Computed values

Compound & Symmetry & Functional & Computed E$_{gap}$ [eV] \\
\hline
SrPd$_{2}$H$_{5}$ & I4/mmm & r2SCAN meta-GGA & 0.00 \\
CaHgO2 & R-3m & G0W0 with spin-orbit coupling & 4.24 \\
NiCr$_{2}$S$_{4}$ & C2/m & HSE06 hybrid DFT & 1.06 \\
AlPS$_{4}$ & P222 & HSE06 hybrid DFT & 3.67 \\
TlNbOBr$_{4}$ & C2 & vdW-DF-cx & 1.02 \\
Cs$_{2}$LiGaF$_{6}$ & Fm$\bar{3}$m & HSE06 hybrid DFT & 8.42 \\
KSnH3 & R3m & r2SCAN meta-GGA & 2.20 \\
Ra$_{2}$LaTaO$_{6}$ & C2/m & GW (G0W0@r2SCAN) & 5.32 \\